germanium/CdxMg1−xS (x = 0.25) heterostructure (substrate: GaAs(110)) by HSE06 + spin-orbit coupling → band offset VBM(Ge) − VBM(Cd0.25Mg0.75S) 2.88 eV, theoretical band gap Eg of Ge 0.711 eV, theoretical band gap Eg of Cd0.25Mg0.75S 3.71 eV
aluminum(100) (Fm-3m)/ZrCoBi(100) (F-43m) interface by r2SCAN+rVV10 with HSE06 band edges (remark: this method failed a lab check: a barrier's change between two metals on one substrate) → Ec − EF at the interface 0.409 eV, EF − Ev at the interface 0.887 eV
magnesium dititanate (110) (Cmcm) grown on zinc oxide (10-10) (P63mc) by r2SCAN+rVV10 with HSE06 band edges → band offset VBM(MgTi2O5) − VBM(ZnO) -0.736 eV, band offset CBM(MgTi2O5) − CBM(ZnO) 1.19 eV
Ge2O7Tl2 (space group C2/m), (001) facet by r2SCAN → ionization potential 7.16 eV
tin diselenide (0001) (P-3m1)/RbAgO(100) (I4/mmm) by r2SCAN+rVV10 → work of separation per unit area 0.206 J/m2, shortest interatomic distance across the interface 3.40 Å, interfacial dipole energy 2.21 eV
calcium oxide (100) (Fm-3m) grown on silicon(100) (Fd-3m) by r2SCAN+rVV10 with HSE06 band edges → band offset VBM(CaO) − VBM(Si) -3.29 eV, band offset CBM(CaO) − CBM(Si) 0.905 eV
B8C4Mo7Sc4V (space group Amm2) by r2SCAN → theoretical energy band gap 0.00 eV
Y5Si3(0001) (P63/mcm)/lithium selenide (111) (Fm-3m) interface by r2SCAN+rVV10 with HSE06 band edges (remark: this method failed a lab check: a barrier's change between two metals on one substrate) → Ec − EF at the interface 0.751 eV, EF − Ev at the interface 2.93 eV
Zr5Ge3 on Ge(110) by r2SCAN with HSE06 band edges → Ec − EF at the interface 0.554 eV, EF − Ev at the interface 0.0989 eV
calcium sulfide (100) (Fm-3m) grown on strontium bismuth tantalate (100) (Cmc21) by r2SCAN+rVV10 with HSE06 band edges → band offset VBM(CaS) − VBM(SrBi2Ta2O9) 1.53 eV, band offset CBM(CaS) − CBM(SrBi2Ta2O9) 1.19 eV
MgO2H2(0001) (P-3m1) grown on SrMg2Bi2(0001) (P-3m1) by r2SCAN+rVV10 with HSE06 band edges → band offset VBM(MgO2H2) − VBM(SrMg2Bi2) -5.04 eV, band offset CBM(MgO2H2) − CBM(SrMg2Bi2) 0.939 eV
palladium(110) (Fm-3m)/dimolybdenum carbide (101) (Pbcn) by r2SCAN+rVV10 → work of separation per unit area 4.53 J/m2, shortest interatomic distance across the interface 2.16 Å, Φ(Pd) − Φ(Mo2C) 0.843 eV
zinc sulfide (110) (F-43m)/lutetium niobate (010) (C2/c) by r2SCAN+rVV10 → work of separation per unit area 0.492 J/m2, shortest interatomic distance across the interface 2.08 Å, interfacial dipole energy 0.607 eV
NbIr3(100) (Pm-3m)/zirconia(001) (P42/nmc) interface by r2SCAN+rVV10 with HSE06 band edges (remark: this method failed a lab check: a barrier's change between two metals on one substrate) → Ec − EF at the interface 0.802 eV, EF − Ev at the interface 4.89 eV
Re(0001) on Y2SiO5(001) (X2 oxyorthosilicate structure) by r2SCAN+rVV10 with HSE06 band edges → Ec − EF at the interface 2.80 eV
tin disulfide (0001) (P-3m1)/indium monoselenide (0001) (P63/mmc) by r2SCAN+rVV10 → work of separation per unit area 0.218 J/m2, shortest interatomic distance across the interface 3.54 Å, interfacial dipole energy -0.0346 eV
R-3m PdCoO2(0001) on Pm-3m TbHg(110), fit 3 by r2SCAN+rVV10 → work of separation per unit area 4.71 J/m2, shortest interatomic distance across the interface 2.12 Å, Φ(PdCoO2) − Φ(TbHg) 4.12 eV
iron(110) (Im-3m)/magnesium oxide (100) (Fm-3m), fit 2 by r2SCAN+rVV10 → shortest interatomic distance across the interface 2.76 Å, interfacial dipole energy 2.10 eV
C6Ge3Ta5Ti2V2 (space group P-6m2) by r2SCAN (remark: the magnetic order is undecided) → largest atomic magnetic moment 0.40 μ_B, spontaneous magnetization 0.05 T, magnitude of the spin polarisation P at the Fermi energy 10 %, energy gain of the FM state over the most stable alternative spin configuration 0.0 meV per magnetic atom
Ag2SiS3(001) (P21/c) grown on sodium fluoride (100) (Fm-3m) by r2SCAN+rVV10 with HSE06 band edges → band offset VBM(Ag2SiS3) − VBM(NaF) 2.88 eV, band offset CBM(Ag2SiS3) − CBM(NaF) -3.45 eV
tantalum beryllium germanide Ta2Be3Ge (space group P63/mmc), face: (0 0 1) by r2SCAN → surface energy of the most stable (001) termination 1.46 J/m2, work function Φ of the (001) surface (lowest-energy termination) 4.44 eV
lanthanum aluminate/BiAlO3 heterostructure (substrate: LSAT(001)) by a dielectric-dependent hybrid + spin-orbit coupling → band offset VBM(LaAlO3) − VBM(BiAlO3) -0.526 eV, theoretical band gap Eg of LaAlO3 5.45 eV, theoretical band gap Eg of BiAlO3 2.88 eV
zinc manganese oxide ZnMnO2 (space group Pna21) by r2SCAN → rigidity modulus 30 GPa, Young modulus 84 GPa
SiH on InSe by HSE06 with r2SCAN's spin-orbit shift → theoretical band gap Eg of InSe 2.39 eV, theoretical band gap Eg of SiH 2.91 eV